## gas-phase reaction W(OtBu)6 + H2O → W(OH)(OtBu)5 + tBuOH
ωB97M-V//PBE0-D3(BJ) results
remark: not checked against measurements
enthalpy change of the reaction at 298 K: 2.5 kJ mol⁻¹
ΔG_r at 298 K and 1 bar: -12 kJ mol⁻¹
ΔG_r at 500 K and 1 bar: -23 kJ mol⁻¹
ΔG_r at 700 K and 1 bar: -33 kJ mol⁻¹

## NbF₅ + N₂H₄ → Nb(NH₂NH)F₄ + HF (gas-phase protonolysis)
r2SCAN-D4//ωB97X-D3(BJ) results
remark: the same calculation in ωB97M-V missed its lab check on transition metals' reaction enthalpies
ΔH of reaction at 298 K: 20.3 kJ mol⁻¹

## abstraction reaction GeCl₄ + SiCl₃ → GeCl₃ + SiCl₄ in the gas phase
PBE0-D3(BJ)//ωB97X-D3(BJ) results
ΔH of reaction at 298 K: -70.9 kJ mol⁻¹

## gas-phase reaction Al(N(CH3)2)F2 → AlHF2 + CH3NCH2
rev-vdW-DF2//PBE0-D3(BJ) results
remark: not checked against measurements
molar reaction enthalpy at 298 K: 162.8 kJ mol⁻¹

## gas-phase reaction AlH(N(CH3)2)2 → AlH(N(CH3)2) + N(CH3)2
RPBE//PBE0-D3(BJ) results
remark: not checked against measurements
molar reaction enthalpy at 298 K: 317.5 kJ mol⁻¹

## gas-phase reaction Si(nPr)Cl3 + HF → Si(nPr)FCl2 + HCl
ωB97M(2)//PBE0-D3(BJ) results
enthalpy change of the reaction at 298 K: -48.5 kJ mol⁻¹

## gas-phase reaction C2H4 → C2H2 + H2
ωB97M-V//PBE0-D3(BJ) results
remark: not checked against measurements
molar reaction enthalpy at 298 K: 185.1 kJ mol⁻¹

## gas-phase reaction HfCl4 + SiH(OSiH3)3 → Hf(Si(OSiH3)3)Cl3 + HCl, second reactant: a molecular model of a hydride; surface modeled: silica
PBE0-D3(BJ)//ωB97X-D3(BJ) results
remark: not checked against measurements; the new group bends back onto the metal, which a surface may not allow
ΔH of reaction at 298 K: 207.2 kJ mol⁻¹

## gas-phase reaction VMe4 + H2O → VMe3(OH) + CH4
r2SCAN-D4//PBE0-D3(BJ) results
remark: not checked against measurements
enthalpy change of the reaction at 298 K: -161.9 kJ mol⁻¹

## gas-phase reaction HCl + Si(NH2)4 → NH3 + SiCl(NH2)3, second reactant: a molecular model of an amino group; surface modeled: silicon nitride
ωB97M-V//ωB97X-D3(BJ) results
remark: not checked against measurements
ΔH of reaction at 298 K: -41.0 kJ mol⁻¹
ΔG_r at 1 bar and 100 °C: -50.1 kJ mol⁻¹
ΔG_r at 1 bar and 200 °C: -52.3 kJ mol⁻¹
ΔG_r at 1 bar and 300 °C: -54.3 kJ mol⁻¹
ΔG_r at 1 bar and 400 °C: -56.2 kJ mol⁻¹

## gas-phase reaction Ti(N(CH3)2)2Cl2 → Ti(CH3NCH2)Cl2 + HN(CH3)2
CCSD(T)//PBE0-D3(BJ) results
remark: not checked against measurements
molar reaction enthalpy at 298 K: 222.7 kJ mol⁻¹

## gas-phase reaction MoH2Cp2 + Si(NH2)4 → MoH(NH2)Cp2 + SiH(NH2)3, second reactant: a molecular model of an amino group; surface modeled: silicon nitride
r2SCAN-D4//ωB97X-D3(BJ) results
remark: not checked against measurements
ΔH of reaction at 298 K: 134.3 kJ mol⁻¹

## gas-phase reaction SiHCl3 → SiCl2 + HCl
r2SCAN-D4//PBE0-D3(BJ) results
enthalpy change of the reaction at 298 K: 243.1 kJ mol⁻¹

## gas-phase reaction Zr(OEt)4 + H2S → Zr(OEt)3(SH) + EtOH
PBE0-D3(BJ) results
remark: not checked against measurements
enthalpy change of the reaction at 298 K: 30.5 kJ mol⁻¹
entropy of reaction at 298 K and 1 bar: 33 J/(mol K)

## the gas-phase reaction SiF3I → SiF3 + I
ωB97M-V//PBE0-D3(BJ) results
molar reaction enthalpy at 298 K: 325.2 kJ mol⁻¹

## TaCl₅ + HI → TaCl₄I + HCl (gas-phase protonolysis)
ωB97M-V//ωB97X-D3(BJ) results
remark: this method missed its lab check on transition metals' reaction enthalpies
ΔH of reaction at 298 K: 17.1 kJ mol⁻¹
ΔG_r at 1 bar and 100 °C: 14.8 kJ mol⁻¹
ΔG_r at 1 bar and 200 °C: 14.4 kJ mol⁻¹
ΔG_r at 1 bar and 300 °C: 14.0 kJ mol⁻¹
ΔG_r at 1 bar and 400 °C: 13.6 kJ mol⁻¹

## the gas-phase reaction CoF2 + NH3 → CoF(NH2) + HF
r2SCAN-D4//PBE0-D3(BJ) results
remark: not checked against measurements; the program warned about an electronic state
enthalpy change of the reaction at 298 K: 53.0 kJ mol⁻¹

## gas-phase reaction AlEt3 + H2S → AlEt2(SH) + C2H6
ωB97M-V//PBE0-D3(BJ) results
remark: not checked against measurements
enthalpy change of the reaction at 298 K: -130.9 kJ mol⁻¹
ΔG_r at 298 K and 1 bar: -130 kJ mol⁻¹
ΔG_r at 500 K and 1 bar: -130 kJ mol⁻¹
ΔG_r at 700 K and 1 bar: -131 kJ mol⁻¹

## homogeneous gas reaction MoO₂Cl₂ + NH₃ → Mo(NH₂O)(OH)Cl₂ (addition route)
CCSD(T)//ωB97X-D3(BJ) results
remark: not checked against measurements
ΔH of reaction at 298 K: 225.2 kJ mol⁻¹

## the gas-phase reaction Pt(CH3)2(cod) → Pt(CH3)2 + cod, cod: 1,5-cyclooctadiene
r2SCAN+rVV10//PBE0-D3(BJ) results
remark: not checked against measurements
molar reaction enthalpy at 298 K: 245.9 kJ mol⁻¹

## the gas-phase reaction Ga(NiPr2)3 → GaH(NiPr2)2 + iPrN=CMe2
ωB97M-V//PBE0-D3(BJ) results
remark: not checked against measurements
enthalpy change of the reaction at 298 K: 85.5 kJ mol⁻¹
ΔG_r at 298 K and 1 bar: 18 kJ mol⁻¹
ΔG_r at 500 K and 1 bar: -29 kJ mol⁻¹
ΔG_r at 700 K and 1 bar: -75 kJ mol⁻¹

## gas-phase reaction MoOF3 → MoF3 + O
ωB97M(2)//PBE0-D3(BJ) results
remark: not checked against measurements
molar reaction enthalpy at 298 K: 602.0 kJ mol⁻¹

## the gas-phase reaction La(iBu)3 → LaH(iBu)2 + Me2C=CH2
PBE0-D3(BJ) results
remark: not checked against measurements
enthalpy change of the reaction at 298 K: 115.9 kJ mol⁻¹
entropy of reaction at 298 K and 1 bar: 190 J/(mol K)

## gas-phase reaction of PtCl₂(CO) with CH₃CH₂I giving the oxidative-addition product Pt(C₂H₅)Cl₂I(CO)
PBE0-D3(BJ)//ωB97X-D3(BJ) results
remark: the same calculation in ωB97M-V missed its lab check on transition metals' reaction enthalpies
ΔH of reaction at 298 K: -75.6 kJ mol⁻¹

## ligand redistribution GeCl₄(g) + SiH₃N(CH₃)₂(g) → GeCl₃N(CH₃)₂(g) + SiH₃Cl(g)
CCSD(T)//ωB97X-D3(BJ) results
remark: not checked against measurements
ΔH of reaction at 298 K: -17.6 kJ mol⁻¹

## gas-phase reaction SiCl2F2 → SiClF2 + Cl
CCSD(T)//PBE0-D3(BJ) results
molar reaction enthalpy at 298 K: 477.7 kJ mol⁻¹

## VOCl₃ + SiH₄ → VO(SiH₃)Cl₂ + HCl (silylation, gas phase)
r2SCAN-D4//ωB97X-D3(BJ) results
remark: not checked against measurements; a species has a lower, rearranged form
ΔH of reaction at 298 K: 125.1 kJ mol⁻¹

## gas-phase oxidative addition Rh(C2H4)Cp + SiH4 → RhH(C2H4)(SiH3)Cp
ωB97M-V//ωB97X-D3(BJ) results
remark: this method missed its lab check on transition metals' reaction enthalpies
ΔH of reaction at 298 K: -165.1 kJ mol⁻¹
ΔG_r at 1 bar and 100 °C: -110.1 kJ mol⁻¹
ΔG_r at 1 bar and 200 °C: -95.2 kJ mol⁻¹
ΔG_r at 1 bar and 300 °C: -80.5 kJ mol⁻¹
ΔG_r at 1 bar and 400 °C: -65.9 kJ mol⁻¹

## gas-phase reaction SnBr4 + NH3 → SnBr3(NH2) + HBr
r2SCAN-D4//PBE0-D3(BJ) results
remark: not checked against measurements
enthalpy change of the reaction at 298 K: 86.7 kJ mol⁻¹

## the gas-phase reaction Al(N(CH3)2)(C2H5)2 → Al(N(CH3)2)(C2H5)(CH2) + CH3
ωB97M-V//PBE0-D3(BJ) results
remark: not checked against measurements
molar reaction enthalpy at 298 K: 343.7 kJ mol⁻¹

## gas-phase reaction CH3CHNC(CH3)NC(CH2)CH3 → CH3C(CH2)NCCH3 + CH3CHN
ωB97M(2)//PBE0-D3(BJ) results
remark: not checked against measurements
molar reaction enthalpy at 298 K: 332.8 kJ mol⁻¹

## gas-phase reaction Cd(OMe)2 → CdH(OMe) + HCHO
PBE0-D3(BJ) results
remark: not checked against measurements
enthalpy change of the reaction at 298 K: 73.1 kJ mol⁻¹
entropy of reaction at 298 K and 1 bar: 146 J/(mol K)